r²SCAN with HSE06 band edges run on Sr₂ZnO₃ (No. 62), Li(Zn) finished: transition level above valence band (0/-1) = 1.00 eV, transition level below conduction band (0/-1) = 3.30 eV